Computed values

compound & method & remark & adsorption energy from the free atom (negative if bound) [eV] \\
\hline
isolated Ag adatom on 2 ML of pseudomorphic Ag on W(110) & DFT-PBEsol & the same calculation in r2SCAN+rVV10 missed its lab check on metal adatoms; the added element's arrangement is assumed & -2.461 \\